| Crystal | Space group | System | Theory | ⁶⁷Zn electric quadrupole coupling e²qQ/h [MHz] | Spin-up minus spin-down electron count in the atom's Voronoi cell [electrons] |
|---|---|---|---|---|---|
| InGaZnO4 | P2/m | Li on Zn's site next to Mg on Zn's site, Ga and Zn ordered in rows, charge +1, spin 1, about Cs symmetry, nucleus: Zn with 4 O at 1.96 to 2.04 Å, 2.04 Å from the atom with the most spin, mean of 2 alike | PBEsol on HSE06 geometries | 9.88 | 0.012 |
| wurtzite zinc monoxide | #186 | N–Li defect pair (N<sub>O</sub>–Li<sub>i</sub>), charge +1, spin 1/2, about Cs symmetry, nucleus: Zn with 3 O at 1.97 to 2.00 Å and 1 N at 1.98 Å, 1.98 Å from the atom with the most spin | DD-PBE0 on HSE06 geometries | 10.5 | 0.025 |
| c-elemental silicon | - | Zn–Co defect pair (Zn<sub>Si</sub>–Co<sub>i</sub>), charge -1, spin 1, about C3v symmetry, nucleus: Zn with 4 Si at 2.30 to 2.43 Å and 1 Co at 2.40 Å, part of the defect, 2.4 Å from the atom with the most spin | PBEsol on HSE06 geometries | -29.3 | 0.115 |